First-principles data

r2SCAN+rVV10 run on (001)-stacked superlattice of MgO and BeO, both in the sodium chloride structure, 2 and 1 cation planes in turn, stress-free, space group Cm, pseudocubic axes a ≤ b (remark: not checked against measurements; the rock-salt cell is probably only metastable; functionals give different forms of the rock-salt cell) finished: lattice constant a = 4.071 angstrom, unit-cell edge length b = 4.071 angstrom, length of lattice vector c = 4.390 angstrom, volume per formula unit = 18.16 Å³, greatest deviation of any interaxial angle from 90° = 1.7 deg